First-principles data

compound & space group & case & functional & remark & result \\
\hline
TiW$_{3}$ & #63 & - & DFT (PBEsol) & - & D(E) averaged from about 0.2 eV below to about 0.2 eV above E$_{F}$ 0.810 states/eV per atom \\
TiTaRuAl & #47 & - & HSE06 hybrid DFT & - & D(E) averaged from about 0.2 eV below to about 0.2 eV above E$_{F}$ 0.492 states/eV per atom; avg. Fermi velocity v$_{F}$ 5.381 10⁵ m/s \\
ScPt2In & Cmcm & - & mBEEF & - & D(E) averaged from about 0.2 eV below to about 0.2 eV above E$_{F}$ 0.449 states/eV per atom \\
WMoCSi & Pmm2 & - & LDA (VWN) & - & D(E) averaged from about 0.2 eV below to about 0.2 eV above E$_{F}$ 0.476 states/eV per atom; avg. Fermi velocity v$_{F}$ 3.831 10⁵ m/s \\
Zn$_{2}$C & #194 & - & PBEsol+D3(BJ) & - & D(E) averaged from about 0.2 eV below to about 0.2 eV above E$_{F}$ 0.350 states/eV per atom \\
Sc$_{3}$HgGa$_{2}$ & #123 & - & rVV10 & - & D(E) averaged from about 0.2 eV below to about 0.2 eV above E$_{F}$ 0.667 states/eV per atom \\
V$_{7}$Pt & #139 & - & r2SCAN meta-GGA & - & D(E) averaged from about 0.2 eV below to about 0.2 eV above E$_{F}$ 0.702 states/eV per atom \\
Sr$_{2}$FeO$_{2}$F$_{2}$ & #139 & - & DFT (PBEsol) & - & D(E) averaged from about 0.2 eV below to about 0.2 eV above E$_{F}$ 0.328 states/eV per atom; spin polarization ratio near the Fermi energy -72.94 %; G$_{Hill}$ 52.20 GPa; VRH-averaged elastic modulus E 132.6 GPa; elastic stiffness constant C$_{11}$ 172.8 GPa; elastic stiffness constant C$_{12}$ 76.13 GPa \\
ScZnGaSi & #47 & - & mBEEF & - & D(E) averaged from about 0.2 eV below to about 0.2 eV above E$_{F}$ 0.381 states/eV per atom; avg. Fermi velocity v$_{F}$ 6.881 10⁵ m/s \\
Hg2Cu3S5 & R3m & - & optB86b-vdW & - & D(E) averaged from about 0.2 eV below to about 0.2 eV above E$_{F}$ 0.668 states/eV per atom \\
Sc$_{2}$Te & #194 & - & r2SCAN+rVV10 & - & D(E) averaged from about 0.2 eV below to about 0.2 eV above E$_{F}$ 1.828 states/eV per atom \\
Mo$_{2}$IrRh & #123 & +2.4% biaxial strain parallel to (001) & MS2 & - & D(E) averaged from about 0.2 eV below to about 0.2 eV above E$_{F}$ 0.501 states/eV per atom; avg. Fermi velocity v$_{F}$ 6.967 10⁵ m/s; energy difference ΔE with respect to the unstrained lattice 28.73 meV atom⁻¹; mean in-plane stress (negative in compression) 12.87 GPa \\
Ca$_{2}$Pd & #139 & - & WC+SOC & doubtful & D(E) averaged from about 0.2 eV below to about 0.2 eV above E$_{F}$ 0.588 states/eV per atom \\
Ba2ScZrO6 & Fm-3m & - & MS-B86bl & - & D(E) averaged from about 0.2 eV below to about 0.2 eV above E$_{F}$ 0.687 states/eV per atom \\
Nb$_{2}$Al$_{3}$ & #83 & lattice fixed to that of Zr$_{2}$Al$_{3}$ & rSCAN & - & D(E) averaged from about 0.2 eV below to about 0.2 eV above E$_{F}$ 0.532 states/eV per atom \\
HfTiSe4 & P2/m & - & DFT-LDA & - & D(E) averaged from about 0.2 eV below to about 0.2 eV above E$_{F}$ 0.263 states/eV per atom \\